With r2SCAN, we obtain for the (01$\bar{1}$1) face of vanadium nitride (V$_4$N) in P3$_1$21 a surface energy of 2.42 J/m2.

Calculations on the (331) face of scandium aluminum oxide (Sc$_6$Al$_2$O) in Fm$\bar{3}$m with r2SCAN yield a surface energy of 1.43 J/m2.